{"compound": "isolated slab with 4 metal-atom layers built from bulk P21/c Hf0.5Zr0.5O2 in the (001) orientation", "system": "alternately stacked Hf and Zr planes, 2 F replacing one O at a coverage of 2 substitution(s) per 27 Å² cell on each face", "method": "r2SCAN+rVV10", "remark": "not checked against measurements", "surface energy (mean of both faces, relative to the crystal and free HF and H2O at 0 K) [J/m2]": -1.0, "energy relative to the bulk monoclinic (P21/c) phase and free HF and H2O at 0 K [meV per cation]": -397.2, "energy of the crystal that it was cut from relative to the bulk monoclinic (P21/c) phase [meV per cation]": 0.4, "energy change from the bare film (per O replaced by 2 F, taking up HF and giving off H2O, negative if favorable) [eV]": -2.366, "magnitude of the difference between its faces' vacuum levels [eV]": 0.05, "change in ionisation energy from the bare film (from the bulk band edge, mean of both faces) [eV]": 1.73}
{"compound": "freestanding (100)-oriented cubic Fm-3m HfO2 thin film with a thickness of 6 cation layers", "system": "pristine surface, fixed symmetry", "method": "one-shot HSE06 on r2SCAN+rVV10 orbitals and geometries", "remark": "not checked against measurements; keeps its phase only while its symmetry is held", "surface energy (mean of both faces) [J/m2]": 2.5, "energy relative to the bulk monoclinic (P21/c) phase [meV per cation]": 901.7}
{"compound": "substrate-free ZrO2 film with a thickness of 6 cation layers, cut parallel to the (011) plane of the polar Pca21 crystal", "system": "spontaneous polarization along c, positive termination gains 1 F⁻ and negative termination has 1 O swapped for F, both per 38 Å²", "method": "LDA on r2SCAN+rVV10 geometries", "remark": "not checked against measurements", "surface energy (mean of both faces, relative to the crystal and free HF and H2O at 0 K) [J/m2]": 1.0, "energy relative to the bulk monoclinic (P21/c) phase and free HF and H2O at 0 K [meV per cation]": 447.1, "energy of the crystal that it was cut from relative to the bulk monoclinic (P21/c) phase [meV per cation]": 40.1, "vacuum level at the polarization's positive face minus that at its negative face [eV]": 1.73}
{"compound": "freestanding rutile-type TiO2 (P42/mnm) nanosheet with (001) faces and a thickness of 10 cation layers", "system": "biaxially strained by -2%, no adsorbates", "method": "PBEsol on r2SCAN+rVV10 geometries", "remark": "not checked against measurements", "surface energy (mean of both faces, relative to the equally strained crystal) [J/m2]": 1.3, "magnitude of the difference between its faces' vacuum levels [eV]": 0.08}
{"compound": "free-standing α-Al2O3(0001) thin film (corundum, R-3c, 5 cation layers)", "system": "Miller indices referred to a 4.8 × 4.8 × 13.0 Å cell, clean surface", "method": "LDA on r2SCAN+rVV10 geometries", "remark": "not checked against measurements", "surface energy (mean of both faces) [J/m2]": 2.0, "energy relative to the bulk α (corundum, R-3c) phase [meV per cation]": 495.1, "magnitude of the difference between its faces' vacuum levels [eV]": 0.01}
{"compound": "free-standing α-Ga2O3(01-12) thin film (corundum, R-3c, 14 cation layers)", "system": "Miller indices referred to a 5.0 × 5.0 × 13.4 Å cell, clean surface", "method": "r2SCAN+rVV10", "remark": "not checked against measurements", "surface energy (mean of both faces) [J/m2]": 1.8, "energy relative to the bulk β (C2/m) phase [meV per cation]": 209.9, "energy of the crystal that it was cut from relative to the bulk β (C2/m) phase [meV per cation]": -1.3, "magnitude of the difference between its faces' vacuum levels [eV]": 0.00}
{"compound": "6-cation-layer free-standing (10-10) slab of hexagonal wurtzite GaN (P63mc)", "system": "2×1 supercell, 3 H2O adsorbed on each surface per 33 Å² cell", "method": "one-shot HSE06 on r2SCAN+rVV10 orbitals and geometries", "remark": "the same calculation in r2SCAN+rVV10 missed its lab check", "surface energy (mean of both faces, relative to the crystal and free H2O at 0 K) [J/m2]": -0.8, "energy change from the bare film (per H2O taken up, negative if favorable) [eV]": -1.771}
{"compound": "VSi2", "space_group": "P6222", "system": "(10-12) surface, outer planes as cut: VSi/Si/Si2/Si at depths of 0.0/0.4/0.8/1.3 Å", "method": "r2SCAN+rVV10//rev-vdW-DF2", "remark": "not checked against measurements", "surface energy (at mid-range chemical potentials) [J/m2]": 2.9}
{"compound": "free-standing (01-11) film of 6 cation layers cut from hexagonal (P-3m1) La2O3", "system": "Miller indices referred to a 3.9 × 3.9 × 6.1 Å cell, clean surface", "method": "PBEsol on r2SCAN+rVV10 geometries", "remark": "not checked against measurements", "surface energy (mean of both faces) [J/m2]": 0.7, "energy relative to the bulk hexagonal (P-3m1) phase [meV per cation]": 205.0, "magnitude of the difference between its faces' vacuum levels [eV]": 0.00}
{"compound": "free-standing (110) film of 12 cation layers cut from zinc blende (F-43m) AlN", "system": "Miller indices referred to a 4.4 × 4.4 × 4.4 Å cell, clean surface", "method": "one-shot HSE06 on r2SCAN+rVV10 orbitals and geometries", "remark": "not checked against measurements", "surface energy (mean of both faces) [J/m2]": 2.5, "energy relative to the bulk wurtzite (P63mc) phase [meV per cation]": 395.8, "energy of the crystal that it was cut from relative to the bulk wurtzite (P63mc) phase [meV per cation]": 51.4}
{"compound": "RhSi (rhodium silicide)", "space_group": "Pnma", "system": "(011)-oriented surface, outer planes as cut: Si2/Si2/Rh2/Rh2 at depths of 0.0/1.1/1.8/2.1 Å, axes: 5.6 × 3.1 × 6.4 Å", "method": "optB88-vdW//rev-vdW-DF2", "remark": "not checked against measurements", "surface energy (at mid-range chemical potentials) [J/m2]": 1.9}
{"compound": "HfSi", "space_group": "Pnma", "system": "(101) surface, outer planes as cut: Hf/Si/Si/Si at depths of 0.0/0.1/0.4/1.2 Å, axes: 6.9 × 3.8 × 5.2 Å", "method": "RPBE//rev-vdW-DF2", "remark": "not checked against measurements", "surface energy (at mid-range chemical potentials) [J/m2]": 1.6}
{"compound": "unsupported (100) nanosheet of 6 cation layers taken from cubic rock-salt MgO (Fm-3m)", "system": "clean surface", "method": "r2SCAN on r2SCAN+rVV10 geometries", "remark": "not checked against measurements", "surface energy (mean of both faces) [J/m2]": 1.1, "energy relative to the bulk rock salt (Fm-3m) phase [meV per cation]": 200.0, "magnitude of the difference between its faces' vacuum levels [eV]": 0.01}
{"compound": "ScSi (scandium monosilicide)", "space_group": "Cmcm", "system": "(130)-oriented surface, outer planes as cut: Sc/Sc/Si/Si at depths of 0.0/0.4/0.8/2.1 Å, axes: 4.0 × 9.9 × 3.7 Å", "method": "rev-vdW-DF2", "remark": "not checked against measurements", "surface energy (at mid-range chemical potentials) [J/m2]": 2.1, "surface energy (Si-poor limit) [J/m2]": 1.8, "surface energy (Si-rich limit) [J/m2]": 2.4}
{"compound": "unsupported (001) nanosheet of 3 cation layers taken from the Pbcn polymorph of GeO2 (isostructural with α-PbO2)", "system": "Miller indices referred to a 4.3 × 5.3 × 4.8 Å cell, clean surface", "method": "one-shot HSE06 on r2SCAN+rVV10 orbitals and geometries", "remark": "not checked against measurements; it may have no barrier to the lower form; only metastable", "surface energy (mean of both faces) [J/m2]": 1.4, "energy relative to the bulk rutile (P42/mnm) phase [meV per cation]": 778.0}
{"compound": "TiN (titanium nitride)", "space_group": "Fm-3m", "system": "(153)-oriented surface, unreconstructed, vicinal to N-ended (111), lowest-energy edge termination in PBEsol at midway chemical potentials, whose least coordinated atom is N with 3 neighbours, with 1 fewer N atom per period than the crystal and its terraces would have", "method": "r2SCAN+rVV10 on rescaled PBEsol geometries", "remark": "not checked against measurements", "surface energy (chemical potentials midway between the pure elements' limits) [J/m2]": 2.8}
{"compound": "Rh (rhodium metal)", "space_group": "Fm-3m", "system": "crystal surface cut parallel to the (5 -1 1) plane, off-cut from (100), not reconstructed", "method": "LDA on rescaled PBEsol geometries", "remark": "not checked against measurements", "surface energy [J/m2]": 3.1}
{"compound": "a free-standing (11-20) film of 10 cation layers cut from wurtzite (P63mc) ZnO", "system": "in-plane lattice relaxed, with areas as cut, bare", "method": "r2SCAN on r2SCAN+rVV10 geometries", "remark": "not checked against measurements", "surface energy (mean of both faces) [J/m2]": 1.2, "energy relative to the bulk wurtzite (P63mc) phase [meV per cation]": 210.4, "magnitude of the difference between its faces' vacuum levels [eV]": 0.00}
{"compound": "AlCu", "space_group": "C2/m", "system": "(310)-oriented surface, outer planes as cut: Cu/Al2/Al/Cu at depths of 0.0/0.4/0.5/0.9 Å, axes: 12.1 × 4.1 × 6.9 Å", "method": "RPBE//rev-vdW-DF2", "remark": "not checked against measurements", "surface energy (at mid-range chemical potentials) [J/m2]": 1.2}